{"formula": "monoclinic intermetallic Nb₂Ta", "sg": "C2/m, monoclinic", "case": "ε_[100] = +1.5%, uniaxial", "xc": "PBEsol", "remark": "doubtful: it relaxed to a cell whose proportions differ from the given one's by over 8%", "lowest optical phonon at the zone centre (negative if imaginary) [cm⁻¹]": 151.1}
{"formula": "tetragonal lanthanum vanadate", "case": "pressurized to 4.5 GPa", "xc": "r2SCAN", "lowest optical phonon at the zone centre (negative if imaginary) [cm⁻¹]": 37.60, "mean electronic relative permittivity": 3.989, "long-wavelength refractive index (mean over directions)": 1.997, "birefringence (extraordinary less ordinary index)": 0.194}
{"formula": "tetragonal intermetallic CaAu₂In", "sg": "P4/mmm, tetragonal", "xc": "HSE06", "lowest optical phonon at the zone centre (negative if imaginary) [cm⁻¹]": 31.74}
{"formula": "trigonal cobalt aluminum silicide Co₂Al₂Si", "sg": "P3̄m1, trigonal", "case": "ε_[0001] = +1%, uniaxial", "xc": "MACE-MPA-0 (machine-learned potential)", "lowest optical phonon at the zone centre (negative if imaginary) [cm⁻¹]": 193.7}
{"formula": "rutile-type tantalum dioxide", "xc": "HSE06", "lowest optical phonon at the zone centre (negative if imaginary) [cm⁻¹]": 86.41}
{"formula": "tetragonal intermetallic Pd₂Cu₂Zn", "sg": "I4/mmm, tetragonal", "case": "lattice fixed to that of Pd₂Au₂Zn", "xc": "PBEsol", "lowest optical phonon at the zone centre (negative if imaginary) [cm⁻¹]": 65.34}
{"formula": "YPdP", "sg": "F-43m", "xc": "r2SCAN", "lowest optical phonon at the zone centre (negative if imaginary) [cm⁻¹]": 166.9, "mean lattice thermal conductivity at 300 K [W/(m K)]": 4.064, "mean lattice thermal conductivity at 300 K with a single isotope of each element [W/(m K)]": 4.084}
{"formula": "SiN2", "sg": "Pa-3", "case": "+2.4% biaxial strain in the (001) plane", "xc": "LDA", "lowest optical phonon at the zone centre (negative if imaginary) [cm⁻¹]": 387.0, "mean electronic relative permittivity": 5.594, "long-wavelength refractive index (mean over directions)": 2.365}
{"formula": "PtNi5", "sg": "P-6m2", "xc": "PET-OMat-S (machine-learned potential)", "lowest optical phonon at the zone centre (negative if imaginary) [cm⁻¹]": 50.29}
{"formula": "trigonal calcium tin tungsten oxide CaSnWO₆", "sg": "P312, trigonal", "xc": "LDA", "lowest optical phonon at the zone centre (negative if imaginary) [cm⁻¹]": 56.16}
{"formula": "cubic silver lithium gallium fluoride Ag₂LiGaF₆", "sg": "Fm3̄m, cubic", "case": "lattice fixed to that of K₂LiGaF₆", "xc": "PBEsol", "lowest optical phonon at the zone centre (negative if imaginary) [cm⁻¹]": -112.4, "mean electronic relative permittivity": 2.915, "long-wavelength refractive index (mean over directions)": 1.707, "birefringence (extraordinary less ordinary index)": 0.000}
{"formula": "C2BrNO", "sg": "P-1", "xc": "rVV10", "lowest optical phonon at the zone centre (negative if imaginary) [cm⁻¹]": 38.57}
{"formula": "tetragonal Cs₂K₂Mg₄SbAs₃", "sg": "I4mm, tetragonal", "case": "under biaxial strain of -1.5% in the (001) plane", "xc": "PET-OMAD-S (machine-learned potential)", "lowest optical phonon at the zone centre (negative if imaginary) [cm⁻¹]": 53.27}
{"formula": "hexagonal LaCO₃F", "sg": "P6̄2m, hexagonal", "case": "strained +1.2% in shear between [0001] and [112̄0]", "xc": "PBEsol", "lowest optical phonon at the zone centre (negative if imaginary) [cm⁻¹]": 53.36, "mean electronic relative permittivity": 3.364, "long-wavelength refractive index (mean over directions)": 1.834}
{"formula": "tetragonal copper scandium gallium selenide Cu₂ScGaSe₄", "sg": "I4̄2m, tetragonal", "xc": "N12", "lowest optical phonon at the zone centre (negative if imaginary) [cm⁻¹]": 53.53}
{"formula": "ZnSc2GeN4", "sg": "Pm", "xc": "PBEsol", "lowest optical phonon at the zone centre (negative if imaginary) [cm⁻¹]": 114.3}
{"formula": "tetragonal potassium cobalt oxide KCoO₂", "sg": "P4/nmm, tetragonal", "case": "biaxially strained by +2% in the (001) plane, cell otherwise fixed", "xc": "HSE06", "remark": "not the ground state", "lowest optical phonon at the zone centre (negative if imaginary) [cm⁻¹]": 101.7}
{"formula": "monoclinic ordered Mg₀.₆Hg₀.₄O", "sg": "C2/m, monoclinic", "xc": "PBEsol", "lowest optical phonon at the zone centre (negative if imaginary) [cm⁻¹]": 22.72}
{"formula": "LiRuPdIn", "sg": "F-43m", "xc": "PBEsol", "lowest optical phonon at the zone centre (negative if imaginary) [cm⁻¹]": 151.3}
{"formula": "HfSiCSn", "sg": "R3m", "case": "on the lattice of GeSiCSn", "xc": "PBEsol", "lowest optical phonon at the zone centre (negative if imaginary) [cm⁻¹]": -156.3}
{"formula": "orthorhombic intermetallic CuPdAg₄", "sg": "Pmmm, orthorhombic", "xc": "HSE06", "lowest optical phonon at the zone centre (negative if imaginary) [cm⁻¹]": 47.11}
{"formula": "monoclinic Ca₆S₅Se", "sg": "C2/m, monoclinic", "xc": "PBEsol", "lowest optical phonon at the zone centre (negative if imaginary) [cm⁻¹]": 126.2}
{"formula": "triclinic cesium bismuth oxide Cs₂Bi₂O₅", "sg": "P1, triclinic", "case": "ε_[100] = -2.25%, uniaxial", "xc": "PBEsol", "lowest optical phonon at the zone centre (negative if imaginary) [cm⁻¹]": 37.85, "mean electronic relative permittivity": 4.507, "long-wavelength refractive index (mean over directions)": 2.123}
{"formula": "tetragonal intermetallic Hf₅Pt₃", "sg": "P4̄m2, tetragonal", "case": "ε_[001] = +1%, uniaxial", "xc": "r2SCAN", "lowest optical phonon at the zone centre (negative if imaginary) [cm⁻¹]": 60.66}
{"formula": "HfNb5Pd2", "sg": "Immm", "case": "-2% biaxial strain in the (100) plane", "xc": "r2SCAN", "lowest optical phonon at the zone centre (negative if imaginary) [cm⁻¹]": 75.48}
{"formula": "trigonal intermetallic Pd₉CdIn₂", "sg": "P3̄m1, trigonal", "xc": "HSE06", "lowest optical phonon at the zone centre (negative if imaginary) [cm⁻¹]": 65.22}
{"formula": "orthorhombic zirconium tantalum carbide ZrTa₂C", "sg": "Cmmm, orthorhombic", "case": "under biaxial strain of +1% in the (001) plane", "xc": "r2SCAN", "lowest optical phonon at the zone centre (negative if imaginary) [cm⁻¹]": 111.7}
{"formula": "tetragonal BaMgAsBr", "sg": "P4/nmm, tetragonal", "case": "under biaxial strain of +2% in the (110) plane", "xc": "vdW-DF", "lowest optical phonon at the zone centre (negative if imaginary) [cm⁻¹]": 30.27}
{"formula": "Ba2CoGa", "sg": "R3m", "case": "-0.5% uniaxial strain along [11-20]", "xc": "r2SCAN", "lowest optical phonon at the zone centre (negative if imaginary) [cm⁻¹]": 30.69}
{"formula": "KBiSSe", "sg": "R3m", "xc": "PET-MAD-S 1.6 (machine-learned potential)", "lowest optical phonon at the zone centre (negative if imaginary) [cm⁻¹]": 58.98}
{"formula": "HfTaCSb", "sg": "P63mc", "xc": "PBEsol", "lowest optical phonon at the zone centre (negative if imaginary) [cm⁻¹]": 67.36, "resistivity from phonons at 300 K (in the basal plane) [μΩ cm]": 20.97, "resistivity from phonons at 300 K (along c) [μΩ cm]": 25.91, "electron-phonon coupling constant λ": 0.289, "electrons' mean free path at 300 K [nm]": 11.10}
{"formula": "open-framework silicon (Si24)", "sg": "Cmcm, orthorhombic", "case": "under biaxial strain of +1% in the (010) plane", "xc": "EDIP (force field)", "lowest optical phonon at the zone centre (negative if imaginary) [cm⁻¹]": 20.93}